DFT results

r²SCAN gives Al₂H₃O₉P₃ (#176) a mean longitudinal optical phonon energy of 89 meV.
r²SCAN predicts that In₂Sn₂O₇ (indium tin oxide) (#227) has a mean longitudinal optical phonon energy of 49 meV.